DFT results

## orthorhombic Ga₃La₂Ge [Pmm2]
DFT-r2SCAN results
optical reflectivity R at 450 nm: 43 %
optical reflectivity R at 550 nm: 43 %
optical reflectivity R at 633 nm: 55 %
optical reflectivity R at 650 nm: 58 %

## CsCuHgSe2 [Cmme]
r2SCAN+rVV10 results
m*_h,b: 0.68 m_e
hole effective mass along c: 1.3 m_e
m*_h,a: 1.4 m_e

## orthorhombic MnCeNa₂S₄ [Imma]
DFT-r2SCAN results
net spin moment: 0.00 μ_B/atom

## orthorhombic Tl₄CsCl₅ [Immm]
r2SCAN + SOC results
r2SCAN gap with SOC: 2.83 eV

## orthorhombic ordered W₀.₂₅Mo₀.₇₅ [Cmcm]
DFT-r2SCAN results
nearest-neighbour spacing d(Mo–Mo): 2.73 Å
d_NN(W–Mo): 2.73 Å

## monoclinic TlK₅F₆ [C2/m]
r2SCAN shifted to the HSE06 gap results
long-wavelength limit of the optical refractive index n_∞: 1.52
high-frequency dielectric constant: 2.32
n(589 nm): 1.54
long-wavelength refractive-index anisotropy: 0.000
birefringence at 589 nm: 0.001
Abbe coefficient: 43

## hexagonal BaAs [P6̄2m]
r2SCAN+rVV10 results
n(Ba 5p) per atom summed over filled states: 6.0
centre of gravity of the occupied Ba 5p states with respect to the top of the valence band: -13.15 eV
n(As 4s) per atom summed over filled states: 1.8
centre of gravity of the occupied As 4s states with respect to the top of the valence band: -9.49 eV
n(As 4p) per atom summed over filled states: 4.5
centre of gravity of the occupied As 4p states with respect to the top of the valence band: -1.50 eV

## orthorhombic CrPdAgO₄ [Imma]
r2SCAN+U shifted to the HSE06 gap results
theoretical optical absorption onset relative to E_g: 0.04 eV
absorption threshold for vertical transitions at α = 10 μm⁻¹: 1.85 eV
coefficient of direct absorption for 589 nm light: 23 per μm
theoretical maximum power conversion efficiency of a 0.5 μm thick solar cell from direct absorption: 30.0 %

## K2NiF4-type Cs2CdCl4 [I4/mmm]
r2SCAN+rVV10 shifted to the HSE06 gap results
ordinary index n_o at 589 nm (E ⊥ c): 1.72
n_c(589 nm): 1.73

## Ba2Ir2Zn [Immm]
DFT-r2SCAN results
ΔH_f: -0.26 eV per atom

## tetragonal PdIrYGe₂ [I4̄m2]
DFT-r2SCAN results
ΔH_f: -0.78 eV per atom

## Ca3Pd3Zn [Cmcm]
DFT-r2SCAN results
spectral width of the hyperbolic regime: 0.00 eV
average interband ε₂ between 800 and 2500 nm: 37